Computed values

antipolar orthorhombic (Pbca) ZrO2 with Y on 6.25% of the cation sites and F on 3.12% of the anion sites, stress-free, one quasi-random Zr30Y2O62F2 cell / r2SCAN+rVV10 (remark: not checked against measurements) / energy relative to the polar Pca21 phase -11.4 meV per formula unit